Computed values

formula & case & functional & remark & result \\
\hline
an O vacancy near the interface of amorphous Al2O3 on amorphous In3GaZn2O8 & 5.2 Å into the amorphous In3GaZn2O8 from interface 2, at a site bonded to 2 In + 2 Zn & HISS & one site in one model; one charge is only metastable; the glass itself may hold the carrier; a lower structure may be missing; the same calculation in HSE06 missed its lab check & transition level above valence band of amorphous In3GaZn2O8 (+2/+1) 3.62 eV \\
an O vacancy with added 2 H near the interface of amorphous HfO2 on amorphous In3GaZn2O8 & 0.0 Å into the amorphous HfO2 from interface 2 & TASK & one site in one model; one charge is only metastable; the glass itself may hold the carrier; includes a wider rearrangement of the stack; the same calculation in HSE06 missed its lab check & transition level above valence band of amorphous In3GaZn2O8 (+2/0) 2.59 eV \\